Calculated properties

1. LaGaSe2 in Cm: GGA-PBEsol cell length a 8.230 Å, unit-cell parameter b 8.535 Å, unit-cell parameter c 5.826 Å, mass density 6.361 g cm⁻³, average distance from each atom to its closest neighbor 2.672 Å, angle β between the conventional lattice vectors a and c 110.7 deg
2. rhombohedral Pd₂CuAl₄ in No. 166: r²SCAN mean atomic volume 15.1 A^3/atom
3. MoPd2 in Immm: r2SCAN+D3(BJ) density of states N(E) averaged over approximately E_F ± 0.2 eV 0.639 states/eV per atom, mean Fermi velocity ⟨v_F⟩ 4.884 10⁵ m/s
4. rhombohedral MnCr₂SiSe₆ in No. 146, +1% (0001) biaxial strain: HSE magnetic moment per atom 1.10 Bohr magnetons per atom